AlHCl* dissociation to AlCl* + H* at the (111) surface of rhodium | optB88-vdW//rev-vdW-DF2 (remark: this method puts whole depositions too far uphill; a bond is so stretched that an adsorbate may be little more than its pieces) | reaction energy with each species adsorbed separately: -0.06 eV
H/CoSi(100) adlayer system with atomic H on the mixed Co/Si termination, 1.17 nm² cell | rev-vdW-DF2 (remark: the surface itself rearranges) | work function for an areal density of 23.9 adsorbates per nm²: 4.37 eV | mean net charge per adsorbate from Bader analysis, coverage 23.9 per nm²: -0.37 e
H_i in a-In-Ga-Zn-O (In:Ga:Zn = 4:2:3), mean over sites, Fermi level at the conduction band minimum, against ½H2 | r²SCAN (remark: a learned potential made the glass; not checked against measurements) | E_form, charge state +1: -0.98 eV | defect formation energy ΔEf(q = -1) with q = -1 limited to hydride geometries: 1.35 eV
YCoIn₅ [P4/mmm, no. 123], r2SCAN structure | PBEsol + Boltzmann transport with a constant mean free path (remark: not checked against measurements) | transverse ordinary magnetoresistance Δρ/ρ0 (three-axis mean, B × mean free path = 100 T·nm): 1.6 % | transverse ordinary magnetoresistance Δρ/ρ0 (three-axis mean, B × mean free path = 1000 T·nm): 41 % | longitudinal orbital magnetoresistance Δρ/ρ at Bℓ = 100 T nm, averaged over three axes: 0.48 % | longitudinal orbital magnetoresistance Δρ/ρ at Bℓ = 1000 T nm, averaged over three axes: 9.3 %
zinc blende GeSi, Al in an interstitial position (Alᵢ), ordered model, charge +1, no free-carrier scattering, 1e20 defects/cm³, 300 K, relaxation-time approximation | r²SCAN + T-matrix and Boltzmann transport (remark: this method missed its lab check on dopants that give free carriers; the real, disordered material conducts heat much less well) | frequency up to which the spectral thermal conductivity integrates to 50% of κ_lat: 1.7 THz | cutoff phonon mean free path for 50% accumulation of κ_lat: 910 nm
the gas-phase dissociative ionization e⁻ + CF3CF2CH3 → CH3CF2⁺ + CF3 + 2 e⁻, parent molecule: 1,1,1,2,2-pentafluoropropane | ωB97M-V//ωB97X-D3(BJ) | 0 K thermochemical limit for the reaction: 11.78 eV
AlN(101̄0) fully covered by NH₂ on the top Al sites and H on the top N sites, one per site, reaction N-H* + N-AlMe(OiPr)* → (N)2Al(OiPr)* + CH4 (later ligand exchange; following N-H* + AlMe2(OiPr) → N-AlMe(OiPr)* + CH4; the grafted Al is bonded to one N and one NH2 of the surface), 0.93 nm² cell | r²SCAN+rVV10 (remark: may be largely strain) | zero-point vibrational energy (ZPVE) correction to the reaction energy for forming the separated products: -0.06 eV
SiO₂ (amorphous, 4.1 surface OH per nm²), C atom (in C3H9HfNO; bonded to 2 H, N and C) of the adsorbed product of the step (O)2Hf(NEtMe)2* + H2O → (O)2Hf(NEtMe)(OH)* + HNEtMe (earlier: Hf(NEtMe)4 binds at O-H and loses NEtMe as HNEtMe, then the grafted group loses NEtMe as HNEtMe to another O-H), coverage 0.69 per nm² | HSE06 ΔSCF on r²SCAN+rVV10 geometries (remark: not checked against measurements; one small patch, and a learned potential made the glass; the surface is metastable, as it has a lower form; the product may have lower forms) | C 1s CLS relative to C bonded to 2 H, one N and one C in an isolated Hf(NEtMe)4 molecule: 0.07 eV
cubic diamond (C), substitutional O impurity (O_C), charge +2 | GGA-PBEsol (remark: from a small supercell, whose images affect the defect strongly) | isotropic on-site force constant of O: 16.5 eV/Å²
the aqueous cleavage of the Si-N bond of Si(NH2)3-N(CH3)2 (a cluster model of SiCN) by water (helped by H3PO4), 3 further explicit waters, etchant at 1 mol/L, associative path | ωB97M-V/SMD//B3LYP-D4 (remark: this method missed its lab check) | Gibbs energy change ΔG for forming the prereaction complex from the separated reactants at 25 °C: -38.1 kJ/mol | Gibbs free energy difference ΔG at 25 °C of transition state 1 (Si-O formation accompanied by H transfer) with respect to the sum of the isolated reactants: -10.0 kJ/mol | Gibbs free energy of the first intermediate (adduct) relative to the separated reactants at 25 °C: -91.1 kJ/mol | Gibbs free energy change from the isolated reactants to the second transition state (involving 2 H transfers) at 25 °C: -60.1 kJ/mol | G_rel of intermediate 2 (adduct, 25 °C, reference: reactants at infinite separation): -78.4 kJ/mol | Gibbs free energy of TS3 (Si–O bond formation with H transfer) relative to the separated reactants at 25 °C: -37.0 kJ/mol
reaction MoOCl3(g) + NH3(g) → Mo(s) + 1/2 N2(g) + 1/2 O2(g) + 3 HCl(g) | CCSD(T) with measured sublimation enthalpies | ΔHr at 298 K: 2.32 eV
SiO₂/Si(110), O atom (bonded to 2 Si at 1.61 to 1.62 Å with an angle of 153°; 2.5 Å from the defect's centre; 4.9 Å into the amorphous SiO2 from the interface) at an O vacancy (charge 0; 5.5 Å into the amorphous SiO2 from the interface) in a stack | r²SCAN ΔSCF on HSE06 geometries (remark: atoms' shifts narrowly missed their lab check; one small model of the interface) | core-level shift (CLS) of O 1s from its mean binding energy inside the pristine (defect-free) amorphous SiO₂: -0.10 eV
SiC(CH₃)(NCH₃)₂_ads → Me-amd_ads + Si_ads on the (111) face of Ir, Me-amd: N,N'-dimethylacetamidinate | rev-vdW-DF2 (remark: not checked against measurements) | reaction energy with each species adsorbed separately: -2.76 eV
ethylenediamine adsorbed on bare Cu(111), coverage 1.14 per nm², intact | rev-vdW-DF2 | shortest interfacial N-Cu bond, adsorbate N to substrate Cu: 2.14 Å
the gas-phase dissociative electron attachment e⁻ + Se(SiH3)Cl → SeCl + SiH3⁻ | CCSD(T)//ωB97X-D3(BJ) (remark: not checked against measurements) | 0 K thermochemical limit for the reaction: 1.61 eV
gaseous BaMe2, name: dimethylbarium | ωB97X-D3(BJ) | distance from central Ba to ligand C: 2.632 Å | angle C-Ba-C: 112 degrees
the gas-phase silylation TiF4 + Si2Cl6 → Ti(SiCl3)F3 + SiCl3F | ωB97X-D3(BJ) | 298 K reaction entropy at 1 bar: 25.7 J/(mol K) | reaction zero-point energy change ΔE_ZPE: 0.1 kJ/mol
InGaZnO₄ in the amorphous phase, In atom (bonded to 5 O and 1 H; to 5 O without the defect; 2.16 Å from the defect) at interstitial H (charge -1; as H on metal; nearest metals Zn at 1.7 Å, Zn at 1.8 Å, In at 2.2 Å, Zn at 2.5 Å and In at 3.2 Å) | LAK on r²SCAN geometries (remark: such values missed their lab check, which had only other elements; a learned potential made the glass; usually not the lowest form at this charge) | ¹¹⁵In nuclear quadrupole coupling constant (C_Q): 225 MHz
MeNH2 adsorbed on bare α-Al2O3(0001), coverage 0.73 per nm², intact | r²SCAN+rVV10 | adsorption energy (negative if bound): -2.05 eV
a-HfO₂ with an OH site density of 6.7 sites/nm², reaction O-H* + Hf(MeCp)2Me(OMe) → O-Hf(MeCp)2(OMe)* + CH4 (Hf(MeCp)2Me(OMe) = methoxo(methyl)bis(methylcyclopentadienyl)hafnium) at a full inhibitor layer of trimethoxy(propyl)silane (bound by Si(nPr)(OMe)3 + H* → SiC5H13O2* + CH4O; 2.5 per nm²), less one molecule per cell,, 1.19 nm² cell | HSE06-D3(BJ)//r²SCAN+rVV10 (remark: not checked against measurements; a spectator ligand has slipped on or left its metal; one patch of a glass that a learned potential made) | transition-state level, with the zero of energy at the separated reactants: 0.91 eV | Ea from the adsorbed state: 2.12 eV | inhibitor-induced shift in transition-state energy (inhibited minus uninhibited surface, each at its best site): 1.58 eV
amorphous In-Ga-Zn-O (In:Ga:Zn = 2:1:3), H atom (of a hydroxyl; nearest O at 0.984 and 1.78 Å; its O has Ga at 1.90 Å (which has 4 O), In at 2.61 Å (6 O)) at interstitial H (charge +1; as a hydroxyl; nearest metals Ga at 2.4 Å, In at 2.6 Å, In at 2.7 Å, In at 2.8 Å and In at 3.1 Å) | LAK on r²SCAN geometries (remark: such values missed their lab check, which had only other elements; a learned potential made the glass) | ²H quadrupolar coupling constant (C_Q): 0.229 MHz | EFG asymmetry parameter η: 0.08
gaseous BaMe⁺, singlet, cation of: methylbarium | ωB97X-D3(BJ) | barium–carbon distance: 2.515 Å
Rh₂Si [Pnma, no. 62], rhodium–silicon divacancy | r²SCAN (remark: this method missed its lab check on diffusion in compounds; a lower path may exist) | activation energy for diffusion along c (formation + migration), stoichiometric crystal at 300 °C: 4.05 eV
W (110), bare, reaction phenol → OPh* + H* (by O-H scission), 1.13 nm² cell | optB88-vdW//r²SCAN+rVV10 (remark: not checked against measurements) | ΔE_rxn (separated reactants → adsorbed products): -3.52 eV
TiN(111) with a complete O monolayer at the would-be N positions and 1/3 ML of H bound to O, Ga atom (bonded to 3 C, and to O of the surface) of intact adsorbed GaMe3, coverage 1.08 per nm² | r²SCAN ΔSCF on r²SCAN+rVV10 geometries (remark: not checked against measurements; an idealized termination) | initial-state part of the Ga 2p3/2 shift (relative to Ga bonded to 3 C in gaseous GaMe3, after adding the adsorbate-free surface's work function): -1.19 eV
H-covered GaN(0001) surface, reaction GaCH3(g) + H* → GaH(CH3)* (insertion in a surface bond) at a surface Ga atom, H on three top atoms in four, 1.05 nm² cell | ωB97M-V//r²SCAN+rVV10 (remark: not checked against measurements) | activation barrier from the adsorbed state: 1.69 eV | ΔE‡ measured from the infinitely separated reactants: -0.50 eV
the reaction SiI* → I* + Si* on Si-terminated C49-TiSi2(021) (axes a < c < b) | optB88-vdW//rev-vdW-DF2 (remark: not checked against measurements) | reaction energy with each species adsorbed separately: -0.33 eV
N on O's site in amorphous In-Ga-Zn oxide (In:Ga:Zn = 3:1:1), at an O site originally bonded to In at 2.12 Å, In at 2.24 Å, In at 2.34 Å, In at 2.37 Å | HISS (remark: a learned potential made the glass; not checked against measurements, and a related check on crystals missed; a single hole may be bound too weakly; one site in one model; includes a lasting rearrangement of the glass) | Ec − ε(+/0): 0.30 eV | ε(+/0) − Ev: 2.78 eV
gas-phase dissociation Al(NEtMe)3 → Al(NEtMe)2 + NEtMe | ωB97M-V//ωB97X-D3(BJ) (remark: not checked against measurements) | BDE at 0 K: 4.04 eV
Si–H bond scission by HCl(aq) in the Si(SiH₃)₃–H cluster model of Si, 3 further explicit waters, etchant at 1 mol/L, its parts already together, direct path with no adduct | LC-ωPBE-D3(BJ)/SMD//B3LYP-D4 (remark: this method missed its lab check) | Gibbs energy change ΔG for forming the prereaction complex from the separated reactants at 25 °C: 28.4 kJ/mol | Gibbs free energy of activation for Si–Cl bond formation, Si–H bond cleavage and H transfer at 25 °C relative to the separated reactants: 101.8 kJ/mol | relative free energy of the product complex (PC) at 25 °C, with the sum of the isolated reactants set to zero: -7.6 kJ/mol
Ta2N [P-31m], Al on Ta's site | PBEsol on r²SCAN geometries (remark: not checked against measurements) | solution energy of Al relative to bulk Al and bulk Ta: 1.37 eV
otherwise bare Si(001)-(2×1) strained +3.0% in plane, reaction SiH2* → SiH* + H* (decomposition of an adsorbed fragment; the group's H moves to a surface Si atom that is bonded to its site) bridging neighbouring atoms of two dimers in one row (Si and Si), 2.51 nm² cell | RPBE//r²SCAN+rVV10 (remark: r2SCAN+rVV10 missed its lab check on barriers; a bare dimer is flat rather than buckled in some state; a state with two lone dangling bonds may have a lower, spin-polarized form; on this stretched face a flat dimer may be lower; the reference surface isn't in its lowest form) | Ea (relative to the path's starting point): 0.69 eV | activation energy for the back reaction: 0.66 eV | Ea,overall (largest energy increase from any state to a later one): 0.80 eV